DFT results

Within DFT (r2SCAN), interstitial Li diffusion in C2 Si1 Ti3 (P6₃/mmc, no. 194) is found to have a net Bader charge of the Li atom in the transition state of 0.80 e, a magnetic moment of Li at the transition state of 0 μB, a defect relaxation volume in the saddle-point configuration of 9.7 Å3, a nearest lithium-silicon distance at the transition state of 2.15 Å and a nearest lithium-titanium distance at the transition state of 2.44 Å.
an extra Li atom in amorphous HfO2 (charge +1, mean over cells' lowest sites) was studied in DFT (r2SCAN) (remark: a learned potential made the glass), where its electrons lost by Li according to Bader charge analysis equals 0.89 e and its total spin moment M_tot equals 0.0 μB.
Interstitial Li at the coherent twin boundary on (111) in BAs (F-43m) (a rotation twin, charge +1) was studied in r²SCAN (VASP), where its QTAIM charge of Li at the energetically most favorable site in the fault equals 0.8 e, its minimum Li–B separation for the most stable site within the fault equals 2.119 Å, its Bader charge on Li in the bulk-like region far from the fault equals 0.8 e and its smallest lithium–boron separation well away from the fault equals 2.117 Å.
Li migration by the vacancy mechanism in ZrC (Fm-3m) (on Zr's site, paired with a vacancy of Zr) was studied in DFT (r2SCAN), where its net Bader charge of the Li atom in the transition state equals 0.83 e, its magnetic moment of Li at the transition state equals 0.02 μB, its defect relaxation volume in the saddle-point configuration equals 13.5 Å3 and its nearest lithium-carbon distance at the transition state equals 1.96 Å.
(111) cleavage through a layer of substitutional Li on Ir sites in Ir (Fm3̄m, no. 225) (3.91 Li per nm² or 1 per 4 primitive cells of the plane, neutral cell, cut between atomic planes 2.22 Å apart, with Li on the relaxed surface after cleaving) was studied in DFT (r2SCAN), where its QTAIM atomic charge q(Li) equals 0.87 e, its minimum Li-Ir distance equals 2.744 Å and its vertical position of Li with respect to the outermost host atom (positive outward) equals 0.38 Å.
Within DFT (r2SCAN), Li interstitial in a-Ta₇₅Si₂₅ (relaxed from the largest voids, mean over sites) (remark: a learned potential made the glass) is found to have a q_Bader(Li) at the lowest-barrier saddle point of 0.79 e, a VB(Li) at the TS of the lowest-Ea hop of 2.7 Å3, an atomic magnetic moment of Li at the saddle of the minimum-barrier hop of 0 μB and a nearest-neighbor distance of Li at the saddle point of the lowest-barrier hop of 2.30 Å.
Within DFT (r2SCAN), vacancy-assisted Li migration in C1 Nb1 (Fm3̄m, no. 225) (on Nb's site, paired with a vacancy of Nb) is found to have a Bader charge on Li in the most stable configuration of 0.88 e, a local magnetic moment on Li in the most stable configuration of 0 μB, a ground-state relaxation volume of -4.8 Å3 and a shortest Li–C interatomic distance in the most stable configuration of 2.27 Å.